Q: What does r2SCAN on r2SCAN+rVV10 geometries give for a Cl atom (bonded to Nb; Cl-Nb 2.27 Å) of intact adsorbed NbCl5 on silylated SiO2 (α-cristobalite, (101) face) with 2.4 –OSi(CH₃)₃ and 2.4 residual OH per nm² (0.61 nm⁻² coverage) (remark: one of several forms of this termination)?
A: The Cl Bader charge (ground state) is -0.46 e, the Cl Bader charge (core-hole state, incl. hole charge) is 0.12 e and the adsorbate Bader electron gain in the core-hole state (overstates charge transfer) is 0.15.

Q: What does HSE06 give for Al_{Ge} in diamond-cubic Ge (at the measured lattice, charge -1, Td symmetry, local vibrational mode: the only one, 3-fold degenerate)?
A: The ω_harm (64-site cell, 1 k-point) is 386 1/cm.

Q: What does HSE06 give for C on O's site next to Ga on Hf's site in HfZrO4 (Pc) (polar orthorhombic phase, Hf and Zr in alternate (001) planes, charge 0, spin 1/2, on the O site with 2 Hf and 1 Zr at a mean 2.11 Å, about C1 symmetry, nucleus: C with 1 O at 1.44 Å, 1 Ga at 1.90 Å and 1 Zr at 2.31 Å, part of the defect and with the most spin) (remark: this charge is never the stable one)?
A: The smallest-magnitude principal value of the ¹³C hyperfine tensor is 19.7 MHz, the middle principal component of the carbon-13 HFC tensor (ordered by magnitude) is 25.8 MHz, the principal ¹³C hyperfine coupling constant of largest magnitude is 232 MHz and the core-polarization contribution to the ¹³C isotropic hyperfine coupling constant is -81.1 MHz.

Task: estimate the r2SCAN result for the (B_{C}–Al_{Si}) defect complex in 4H-SiC (P63mc) (4H polytype, charge +4, C3v symmetry, atom: the defect's B, with 4 C, 1 Al and 3 Si as neighbours).
Answer: maximum eigenvalue of the atom's 3×3 on-site Hessian block (all other atoms frozen) 22.5 eV/Å², on-site IFC (intermediate axis, other atoms fixed) 11.7 eV/Å² and on-site IFC (softest axis, other atoms fixed) 11.1 eV/Å²

Task: estimate the harmonic transition-state theory on rev-vdW-DF2 result for the reaction AlH(CH3)2* → AlH(CH3)* + CH3* on Al/Rh-terminated RhAl(110) precovered with 3.0 PF3 per nm² (1.01 nm² cell) (remark: this method missed its lab check on clean surfaces' barriers; the layer rearranges into a higher form than its reference, and a lower one may exist).
Answer: log10 k_f(200 °C) in s⁻¹ 9.8, log10 k_f(300 °C) in s⁻¹ 10.3, log10 k_f(400 °C) in s⁻¹ 10.7 and common logarithm of the reaction probability per surface collision from the gas phase at 300 °C, layer blocking not included 0.0

Q: What does HSE06 on r2SCAN geometries give for a Zn atom (bonded to 5 O at 1.99 to 2.20 Å) in amorphous In-Zn oxide (In:Zn = 2:1) (defect-free, quenched sample 7) (remark: such values missed their lab check; a learned potential made the glass)?
A: The ⁶⁷Zn quadrupole coupling C_Q (eQV_zz/h) is -21.7 MHz.

Q: What does r2SCAN give for an O atom (bonded to 3 In; 3.58 Å from the defect) at interstitial H (charge -1; as a hydroxyl; nearest metals In at 2.6 Å, In at 2.7 Å, In at 2.7 Å, In at 2.8 Å and In at 2.9 Å) in In2O3 in the amorphous phase (remark: such values missed their lab check; a learned potential made the glass; it may ionize in a larger cell; metals trap two of the electrons, and in HSE06 such forms are almost never as stable as charge +1; includes a lasting rearrangement of the glass)?
A: The ¹⁷O quadrupole coupling constant (C_Q) is 5.37 MHz and the asymmetry parameter of the nuclear quadrupole interaction is 0.23.

Q: What does LAK on r2SCAN geometries give for an In atom (neighbours O at 2.09, 2.11, 2.14, 2.14 and 2.29 Å; nearest metal Ga at 3.08 Å; 3.05 Å from the defect) at an O vacancy with two H 3.0 Å away (charge +1; as H2; the missing O was bonded to 1 Ga and 2 Zn; the metals nearest to the vacant site are Ga at 1.8 Å, Zn at 2.6 Å, Zn at 2.8 Å, In at 3.1 Å and Ga at 3.7 Å) in amorphous InGaZnO4 of low density (4.75 g/cm³) (remark: a learned potential made the glass; the structure isn't a minimum in HSE06; this form is never the stable one in HSE06)?
A: The s-like net spin within the atom's PAW radius is -0.001 electrons, the p-electron spin moment of the atom within its PAW sphere is -0.003 electrons and the d-orbital spin population in the atom's PAW sphere is 0.001 electrons.

Q: What does LAK ΔSCF on r2SCAN geometries give for a Zn atom (with a share of the trapped electrons; neighbours O at 1.98, 2.03 and 2.08 Å; nearest metal Zn at 2.86 Å; 4.31 Å from the defect) at interstitial H (charge -1; as a hydroxyl; nearest metals In at 2.4 Å, In at 2.5 Å, Zn at 2.6 Å, Zn at 2.8 Å and In at 3.0 Å) in amorphous indium zinc oxide with an atomic In:Zn ratio of 1:3 (remark: not checked against measurements; a learned potential made the glass; it may ionize in a larger cell; metals trap two of the electrons, and in HSE06 such forms are almost never as stable as charge +1; without the cell's charged background, about 0.2 eV higher per unit of positive charge)?
A: The Zn 2p binding energy relative to the average for zinc in the defect-free film is -0.31 eV.

Q: What does ωB97M-V/SMD//B3LYP-D4 give for the aqueous cleavage of the Sn-O bond of Sn(OH)-OSnOH (a cluster model of SnO) by F⁻ (3 further explicit waters, etchant at 1 mol/L, a path on which the metal first binds the new group) (remark: this method missed its lab check; the metal has fewer neighbors than in many solids, so may react far more easily than its film; the metal may hold too few waters; ωB97M-V's barriers on metals are below measured ones; forms with a further bridge, which can be much lower, were left out)?
A: The electronic part (gas phase) of the Gibbs activation barrier at 25 °C is -3.9 kJ/mol, the implicit solvation contribution to the free energy barrier at 25 °C is 31.3 kJ/mol, the ΔZPE term of the free-energy barrier ΔG‡ at 25 °C is -0.4 kJ/mol, the thermal contribution to the activation enthalpy (excluding zero-point energy) at 25 °C is -3.4 kJ/mol and the entropic contribution (−TΔS‡) to the Gibbs free energy of activation at 25 °C is 6.6 kJ/mol.

Q: What does r2SCAN on HSE06 geometries give for the (Si_{N}–Si_{N}) defect complex in β-Si3N4 (charge -1, spin 1/2, on the N site with 3 Si at a mean 1.73 Å and the N site with 3 Si at a mean 1.73 Å, about C1 symmetry, nucleus: Si with 4 N at 1.70 to 1.77 Å, 2.99 Å from the atom with the most spin) (remark: this charge is never the stable one)?
A: The site spin magnetisation (Voronoi-cell integration) is 0.019 electrons.

Task: estimate the DD-PBE0 on HSE06 geometries result for the (V_{Al}–B_{Al}) defect complex in wurtzite AlN (P63mc) (charge -1, spin 1, about C1 symmetry, nucleus: Al with 4 N at 1.87 to 1.93 Å, 3.02 Å from the atom with the most spin) (remark: the isotropic part lacks core polarization).
Answer: isotropic ²⁷Al HFCC -14.5 MHz and axial part b of the aluminum-27 hyperfine interaction (A∥ = A_iso + 2b) 0.49 MHz

Q: What does ωB97X-D3(BJ) give for gaseous HfH2I2?
A: The dipole moment μ is 0.27 D.

Q: What does HSE06 on r2SCAN geometries give for the recoil ejection of GeH from the surface of Si0.5Ge0.5(100) with OH on each dimer's Si and H on its Ge, alternating sides along the row (collective outward surface-normal kick of GeH, 2 Ge-Ge and 1 Ge-Si substrate bonds, Ge 2.09 Å below the highest atom, 1.22 nm² cell, 0 K) (remark: not checked against measurements)?
A: The single-point removal energy of neutral GeH with no geometry optimization is 6.04 eV.

Task: estimate the rev-vdW-DF2 result for the elementary step Si3H8* → SiH3SiH2* + SiH3* on NiSi(111) (Ni/Si termination) precovered with 1.9 acetylacetonate per nm² (1.54 nm² cell, acac: acetylacetonate) (remark: this method missed its lab check on clean surfaces' barriers; an adsorbed state may be short-lived; the surface itself rearranges; only an estimate, as no saddle converged).
Answer: E_TS − E_IS, with the adsorbed reactant as initial state 0.72 eV

Task: estimate the HSE06 result for the (Al_{Ge}–Al_{Ge}) defect complex in alpha-quartz GeO2 (P3121) (charge-state-specific ground-state geometry) (remark: the pair may not be bound; not checked against measurements).
Answer: lowest principal elastic dipole moment at charge -2 and E_F = E_v (positive sign: defect expands the lattice) -0.9 eV, median eigenvalue of P_ij for q = -2 and E_F = E_v (positive = lattice expansion) 1.7 eV and largest principal elastic dipole component, q = -2, Fermi level referenced to and set at the VBM (positive sign for lattice dilation) 2.5 eV